{"formula": "3C-SiC", "sg": "F-43m, cubic", "case": "nitrogen-on-carbon substitution complexed with a boron-on-silicon substitution, lowest-energy configuration for each charge state", "xc": "HSE06 hybrid DFT", "remark": "not checked against measurements", "formation energy change ΔE_form of the defect in charge state 0 for a -1.5% hydrostatic change in cell volume [meV]": -161, "formation energy change ΔE_form of the defect in charge state 0 for a +1.5% hydrostatic change in cell volume [meV]": 150, "strain-induced change in formation energy of the defect in charge state 0, most favourable orientation, (001) biaxial strain of -2% [meV]": -298, "strain-induced change in formation energy of the defect in charge state 0, most favourable orientation, (001) biaxial strain of +2% [meV]": 252, "formation energy at -1% strain under [110] uniaxial stress relative to the unstrained crystal, charge state 0, energetically most favourable orientation [meV]": -120, "formation energy at +1% strain under [110] uniaxial stress relative to the unstrained crystal, charge state 0, energetically most favourable orientation [meV]": 21}
{"formula": "AlN", "case": "cobalt-on-aluminum substitution, lowest-energy configuration for each charge state", "xc": "HSE06 hybrid DFT", "remark": "not checked against measurements", "E_f(strained) − E_f(unstrained) for q = -1 at E_F = E_VBM, hydrostatic ΔV/V_0 = -1.5% [meV]": 83, "E_f(strained) − E_f(unstrained) for q = -1 at E_F = E_VBM, hydrostatic ΔV/V_0 = +1.5% [meV]": -83, "strain-induced shift in formation energy under -2% in-plane biaxial strain on (001), q = -1, E_F = E_VBM [meV]": 335, "strain-induced shift in formation energy under +2% in-plane biaxial strain on (001), q = -1, E_F = E_VBM [meV]": -371, "strain-induced shift in formation energy for the lowest-energy defect orientation, uniaxial stress along [100], -1% strain, q = -1, E_F = E_VBM [meV]": 65, "strain-induced shift in formation energy for the lowest-energy defect orientation, uniaxial stress along [100], +1% strain, q = -1, E_F = E_VBM [meV]": -68}
{"formula": "Si", "case": "substitutional copper dopant, lowest-energy configuration for each charge state", "xc": "HSE06 hybrid DFT", "E_f(strained) − E_f(unstrained) for q = -2 at E_F = E_VBM, hydrostatic ΔV/V_0 = -1.5% [meV]": -31, "E_f(strained) − E_f(unstrained) for q = -2 at E_F = E_VBM, hydrostatic ΔV/V_0 = +1.5% [meV]": 26, "strain-induced shift in formation energy for the lowest-energy defect orientation, uniaxial stress along [110], +1% strain, q = -2, E_F = E_VBM [meV]": -105}
{"formula": "m-HfO2", "case": "titanium-on-hafnium substitution complexed with a fluorine-on-oxygen substitution, lowest-energy configuration for each charge state", "xc": "HSE06 hybrid DFT", "remark": "the supercell may bias an open shell's anisotropy; not checked against measurements", "formation energy change ΔE_form of the defect in charge state 0 for a -1.5% hydrostatic change in cell volume [meV]": -35, "formation energy change ΔE_form of the defect in charge state 0 for a +1.5% hydrostatic change in cell volume [meV]": 37, "strain-induced shift in formation energy under -2% in-plane biaxial strain on (001), charge state q = 0 [meV]": -93, "strain-induced shift in formation energy under +2% in-plane biaxial strain on (001), charge state q = 0 [meV]": 49, "strain-induced shift in formation energy for charge state q = 0, uniaxial stress along [100], ε = -1% [meV]": 1, "strain-induced shift in formation energy for charge state q = 0, uniaxial stress along [100], ε = +1% [meV]": -2}
{"formula": "zinc-blende SiGe", "sg": "F-43m, cubic", "case": "silicon-site vacancy complexed with a boron-on-silicon substitution, ordered alloy, ground-state structure in each charge state", "xc": "HSE06 hybrid DFT", "remark": "not checked against measurements", "formation energy change ΔE_form of the defect in charge state 0 for a -1.5% hydrostatic change in cell volume [meV]": -209, "formation energy change ΔE_form of the defect in charge state 0 for a +1.5% hydrostatic change in cell volume [meV]": 180, "strain-induced change in formation energy of the defect in charge state 0, most favourable orientation, (001) biaxial strain of -2% [meV]": -536, "formation energy at -1% strain under [110] uniaxial stress relative to the unstrained crystal, charge state 0, energetically most favourable orientation [meV]": -174, "formation energy at +1% strain under [110] uniaxial stress relative to the unstrained crystal, charge state 0, energetically most favourable orientation [meV]": 29}
{"formula": "alpha-Al2O3", "sg": "R-3c, rhombohedral", "case": "copper in an interstitial position complexed with a nitrogen-on-oxygen substitution, lowest-energy configuration for each charge state", "xc": "HSE06 hybrid DFT", "remark": "the supercell may bias an open shell's anisotropy; not checked against measurements", "E_f(strained) − E_f(unstrained) for q = +2 at E_F = E_VBM, hydrostatic ΔV/V_0 = -1.5% [meV]": 322, "E_f(strained) − E_f(unstrained) for q = +2 at E_F = E_VBM, hydrostatic ΔV/V_0 = +1.5% [meV]": -312, "strain-induced shift in formation energy under -2% in-plane biaxial strain on (001), q = +2, E_F = E_VBM [meV]": 460, "strain-induced shift in formation energy under +2% in-plane biaxial strain on (001), q = +2, E_F = E_VBM [meV]": 19, "strain-induced shift in formation energy for the lowest-energy defect orientation, uniaxial stress along [100], -1% strain, q = +2, E_F = E_VBM [meV]": 73, "strain-induced shift in formation energy for the lowest-energy defect orientation, uniaxial stress along [100], +1% strain, q = +2, E_F = E_VBM [meV]": -2}
{"formula": "β-Si3N4", "case": "tin-on-silicon substitution, lowest-energy configuration for each charge state", "xc": "HSE06 hybrid DFT", "remark": "not checked against measurements", "E_f(strained) − E_f(unstrained) for q = -2 at E_F = E_VBM, hydrostatic ΔV/V_0 = -1.5% [meV]": 236, "E_f(strained) − E_f(unstrained) for q = -2 at E_F = E_VBM, hydrostatic ΔV/V_0 = +1.5% [meV]": -249, "strain-induced shift in formation energy under -2% in-plane biaxial strain on (001), q = -2, E_F = E_VBM [meV]": 622, "strain-induced shift in formation energy under +2% in-plane biaxial strain on (001), q = -2, E_F = E_VBM [meV]": -742, "strain-induced shift in formation energy for the lowest-energy defect orientation, uniaxial stress along [100], -1% strain, q = -2, E_F = E_VBM [meV]": -33, "strain-induced shift in formation energy for the lowest-energy defect orientation, uniaxial stress along [100], +1% strain, q = -2, E_F = E_VBM [meV]": -236}
{"formula": "alpha-quartz SiO2", "sg": "P3221", "case": "Y on Si's site, in its lowest form at each charge", "xc": "HSE06 hybrid DFT", "remark": "not checked against measurements", "E_f(strained) − E_f(unstrained) for q = -1 at E_F = E_VBM, hydrostatic ΔV/V_0 = -1.5% [meV]": 99, "E_f(strained) − E_f(unstrained) for q = -1 at E_F = E_VBM, hydrostatic ΔV/V_0 = +1.5% [meV]": -97, "strain-induced shift in formation energy under -2% in-plane biaxial strain on (001), q = -1, E_F = E_VBM [meV]": 260, "strain-induced shift in formation energy under +2% in-plane biaxial strain on (001), q = -1, E_F = E_VBM [meV]": -266, "strain-induced shift in formation energy for the lowest-energy defect orientation, uniaxial stress along [100], -1% strain, q = -1, E_F = E_VBM [meV]": -15, "strain-induced shift in formation energy for the lowest-energy defect orientation, uniaxial stress along [100], +1% strain, q = -1, E_F = E_VBM [meV]": -116}
{"formula": "diamond (C)", "case": "hydrogen in an interstitial position complexed with a substitutional boron dopant, lowest-energy configuration for each charge state", "xc": "HSE06 hybrid DFT", "remark": "the pair may not be bound", "E_f(strained) − E_f(unstrained) for q = -2 at E_F = E_VBM, hydrostatic ΔV/V_0 = -1.5% [meV]": 325, "E_f(strained) − E_f(unstrained) for q = -2 at E_F = E_VBM, hydrostatic ΔV/V_0 = +1.5% [meV]": -321, "strain-induced change in formation energy of the defect in charge state -2 with the Fermi level at the valence band maximum, most favourable orientation, (001) biaxial strain of -2% [meV]": 393, "strain-induced shift in formation energy for the lowest-energy defect orientation, uniaxial stress along [110], -1% strain, q = -2, E_F = E_VBM [meV]": -49, "strain-induced shift in formation energy for the lowest-energy defect orientation, uniaxial stress along [110], +1% strain, q = -2, E_F = E_VBM [meV]": -462}
{"formula": "α-MoSi2", "case": "manganese-on-molybdenum substitution", "xc": "GGA-PBEsol", "remark": "not checked against measurements", "change in defect formation energy at -1.5% volumetric strain under hydrostatic deformation [meV]": -107, "change in defect formation energy at +1.5% volumetric strain under hydrostatic deformation [meV]": 100, "change in defect formation energy at -2% biaxial strain in the (001) plane [meV]": -201, "change in defect formation energy at +2% biaxial strain in the (001) plane [meV]": 134, "formation energy relative to the unstrained crystal at -1% strain under [100] uniaxial stress [meV]": -37, "formation energy relative to the unstrained crystal at +1% strain under [100] uniaxial stress [meV]": 24}
{"formula": "GaN", "case": "fluorine in an interstitial position complexed with a phosphorus-on-nitrogen substitution, lowest-energy configuration for each charge state", "xc": "HSE06 hybrid DFT", "remark": "not checked against measurements", "E_f(strained) − E_f(unstrained) for q = +3 at E_F = E_VBM, hydrostatic ΔV/V_0 = -1.5% [meV]": 491, "E_f(strained) − E_f(unstrained) for q = +3 at E_F = E_VBM, hydrostatic ΔV/V_0 = +1.5% [meV]": -484, "strain-induced shift in formation energy under -2% in-plane biaxial strain on (001), q = +3, E_F = E_VBM [meV]": 1357, "strain-induced shift in formation energy under +2% in-plane biaxial strain on (001), q = +3, E_F = E_VBM [meV]": -905, "strain-induced shift in formation energy for the lowest-energy defect orientation, uniaxial stress along [100], -1% strain, q = +3, E_F = E_VBM [meV]": 299, "strain-induced shift in formation energy for the lowest-energy defect orientation, uniaxial stress along [100], +1% strain, q = +3, E_F = E_VBM [meV]": -206}
{"formula": "monoclinic ZrO2", "sg": "P21/c", "case": "Si on Zr's site, in its lowest form at each charge", "xc": "HSE06 hybrid DFT", "remark": "not checked against measurements", "formation energy change ΔE_form of the defect in charge state 0 for a -1.5% hydrostatic change in cell volume [meV]": 40, "formation energy change ΔE_form of the defect in charge state 0 for a +1.5% hydrostatic change in cell volume [meV]": -46, "strain-induced shift in formation energy under -2% in-plane biaxial strain on (001), charge state q = 0 [meV]": -372, "strain-induced shift in formation energy under +2% in-plane biaxial strain on (001), charge state q = 0 [meV]": 130, "strain-induced shift in formation energy for charge state q = 0, uniaxial stress along [100], ε = -1% [meV]": -24, "strain-induced shift in formation energy for charge state q = 0, uniaxial stress along [100], ε = +1% [meV]": 23}